Q: What does optB88-vdW//rev-vdW-DF2 give for the reaction Hf(NH3)Cp2Cl* → HfCp2Cl* + NH3* on Hf/N-terminated HfN(100) (remark: the same calculation in rev-vdW-DF2 missed its lab check)?
A: The activation barrier from the adsorbed reactant is 0.42 eV.

Task: estimate the rev-vdW-DF2 result for the reaction Ir(cyclo[CCH2CH2CHCHCH2CH2CH])(MeCp)* → Ir(MeCp)* + cyclo[CCH2CH2CHCHCH2CH2CH]* on Ir(111) precovered with 5.0 O per nm² (slab cell with a surface area of 1.61 nm²) (remark: this method missed its lab check on clean surfaces' barriers; an adsorbate's ring lies on the surface, and has nearly left its metal; only an estimate, as no saddle converged).
Answer: activation barrier from the adsorbed reactant 2.07 eV

Q: What does optB88-vdW//rev-vdW-DF2 give for the reaction Hf(N(CH3)2)2(Cp)* → Hf(N(CH3)2)(Cp)* + N(CH3)2* on Si-terminated HfSi(210) (axes b < c < a) (remark: the same calculation in rev-vdW-DF2 missed its lab check)?
A: The activation barrier from the adsorbed reactant is 1.05 eV.

Q: What does r2SCAN+rVV10//rev-vdW-DF2 give for the reaction CH4* → CH3* + H* on Si-terminated tetragonal MoSi2(112) precovered with 6.5 CH3 per nm² (slab cell with a surface area of 1.24 nm²) (remark: the same calculation in rev-vdW-DF2 missed its lab check on clean surfaces' barriers; the surface itself rearranges; the layer has a lower arrangement that the search missed; may include a further rebuilding of the surface)?
A: The activation barrier from the adsorbed reactant is 2.12 eV.

Task: estimate the optB88-vdW//rev-vdW-DF2 result for the reaction Co(CH2CHCH2)(CO)3* → Co(CO)3* + CH2CHCH2* on Si-terminated CoSi2(111) precovered with 8.1 Cl per nm² (1.49 nm² cell) (remark: the same calculation in rev-vdW-DF2 missed its lab check on clean surfaces' barriers; the surface itself rearranges; a lower path may have been missed).
Answer: activation barrier from the adsorbed reactant 2.22 eV and energy of the transition state relative to the gas-phase reactant 1.63 eV

Q: What does optB88-vdW//rev-vdW-DF2 give for the surface reaction CO2* → CO* + O* over θ-CuAl2(101) (Al/Cu termination) (remark: the same calculation in rev-vdW-DF2 missed its lab check; the surface itself rearranges)?
A: The activation barrier from the adsorbed reactant is 0.64 eV and the energy of the transition state relative to the gas-phase reactant is -0.19 eV.

Q: What does optB88-vdW//rev-vdW-DF2 give for the reaction Ti(N(CH3)2)3(Cp)* → Ti(cyclo[CCHCHCHCH])(N(CH3)2)3* + H* on Si-terminated C54-TiSi2(111) precovered with 17.6 Ti per nm² (slab cell with a surface area of 1.82 nm²) (remark: the same calculation in rev-vdW-DF2 missed its lab check on clean surfaces' barriers; the program warned about an electronic state; an adsorbed state may be short-lived)?
A: The activation barrier from the adsorbed reactant is 0.13 eV.

Q: What does r2SCAN+rVV10//rev-vdW-DF2 give for cleavage of a bond to H in BH2N(C(CH3)(NCH3))(CH3)* forming BHN(C(CH3)(NCH3))(CH3)* and H* on ruthenium (10-15) (remark: the same calculation in rev-vdW-DF2 missed its lab check; a lower, chelated state may have been missed)?
A: The activation barrier from the adsorbed reactant is 0.13 eV.